Calculated properties

Calculations on ZrAgZn in P-62m (+1.2% shear strain between [0001] and [1-100]) with r²SCAN yield a density of states within about 0.2 eV of the Fermi energy of 0.756 states/eV per atom, an energy difference ΔE with respect to the unstrained lattice of 0.380 meV per atom and a shearing stress of 0.560 GPa. With r²SCAN, we obtain for tetragonal V$_{7}$Rh in I4/mmm (-1% biaxial strain parallel to (001)) (remark: doubtful: the average over energy may be far from the value at the Fermi level itself, and can even change the other way) a density of states within about 0.2 eV of the Fermi energy of 0.853 states/eV per atom. Calculations on hexagonal Sc$_{2}$Se in P6$_{3}$mc with GGA-PBEsol yield a density of states within about 0.2 eV of the Fermi energy of 1.013 states/eV per atom. With r2SCAN+rVV10, we obtain for Ti2Nb3Ni5 in P4/mmm a density of states within about 0.2 eV of the Fermi energy of 0.916 states/eV per atom. Calculations on hexagonal PdPtGe in P6$_{3}$mc (-1.2% biaxial strain parallel to (0001)) with TM yield a density of states within about 0.2 eV of the Fermi energy of 0.320 states/eV per atom. With GGA-PBEsol, we obtain for Ir3CuN in Pm-3m a density of states within about 0.2 eV of the Fermi energy of 0.682 states/eV per atom, an arithmetic mean of the Voigt and Reuss shear moduli of 89.69 GPa, an isotropic Young's modulus in the Voigt–Reuss–Hill (VRH) scheme of 244.2 GPa, a second-order elastic constant C$_{11}$ of 467.1 GPa, a second-order elastic constant C$_{12}$ of 206.1 GPa and a second-order elastic constant C$_{44}$ of 69.51 GPa. With rMS-RPBEl, we obtain for monoclinic Ti$_{2}$WAl$_{2}$ in C2/m a density of states within about 0.2 eV of the Fermi energy of 0.689 states/eV per atom. With LDA (VWN)+SOC, we obtain for MgGa6Al in P4/mmm a density of states within about 0.2 eV of the Fermi energy of 0.374 states/eV per atom. Calculations on cubic Zr$_{6}$AuSn in Pm-3 with DFT-LDA yield a density of states within about 0.2 eV of the Fermi energy of 0.654 states/eV per atom. Calculations on tetragonal Pt$_{4}$Ni$_{3}$Ga in I4/mmm with r²SCAN yield a density of states within about 0.2 eV of the Fermi energy of 0.840 states/eV per atom, a degree of spin polarisation around E$_{F}$ of -59.73 % and a maximum site-projected spin moment of 0.909 μ_B. With DFT-LDA, we obtain for tetragonal Ti$_{2}$Ag in I4/mmm ([100] axis strained uniaxially by -0.75%) a density of states within about 0.2 eV of the Fermi energy of 0.783 states/eV per atom and a Fermi velocity averaged over the Fermi surface of 3.059 10⁵ m/s. With BLYP, we obtain for cubic AuRh$_{7}$ in Fm-3m a density of states within about 0.2 eV of the Fermi energy of 1.935 states/eV per atom.